First-principles data

Y2AlGe3 [Pnma] by r2SCAN meta-GGA -> formation energy -0.71 eV per atom
wolframite-type MoMnO4 by r2SCAN+U -> mean linear thermal expansion at 300 K in the full quasi-harmonic approximation by r2SCAN+U 9.6 10⁻⁶/K, share of the positive part of the expansion at 300 K that modes with a negative Grüneisen parameter cancel, by r2SCAN+U 0.00 %
Ba2Zn [I4/mmm] by anisotropic Eliashberg theory in r2SCAN -> superconducting temperature by anisotropic Eliashberg theory in r2SCAN, with any correction for spin-orbit coupling 0.7 K
Mg5CaSb4 [#164] by phonons at Γ and the response to a field (r2SCAN+rVV10) -> static permittivity, as AMSET was given it 19.9, polar phonon's effective energy 25 meV
Hg3P8 [#164] by r2SCAN+D4 -> formation energy 0.09 eV per atom
Ag7Te2Br3 [#36] by perturbation theory (r2SCAN) -> electronic permittivity, as AMSET was given it 7.4
Bi3PS2 [#15] by r2SCAN+rVV10, for the best-conducting or the mean polarisation (remark: above a zero of ε1 at 1.82 eV that is too damped to count) -> energy of the lowest plasmon for the best-conducting or the mean polarisation 17.51 eV
gamma-Mg2GeO4, (310) slab by r2SCAN meta-GGA -> surface energy 1.86 J/m²
RuCs2O4 [#62] by r2SCAN meta-GGA -> volume 22.6 Å³ per atom
AgYTe2 [#113] by r2SCAN+rVV10 -> formation energy -1.08 eV per atom
AlInLi2Te4 [#82] by G0W0 with spin-orbit coupling -> calculated band gap 2.91 eV
Ca2PF [#59] by r2SCAN meta-GGA -> lattice thermal conductivity in its best direction at 300 K by the Boltzmann equation in r2SCAN 8.08 W/(m K), rise in the lattice thermal conductivity in r2SCAN at 300 K with one isotope of each element 1.26 %